{"compound": "monoclinic CoV2S6", "space_group": "C2/m", "method": "rVV10", "mean distance from the Co site to its 6 nearest neighbours [Å]": 2.317}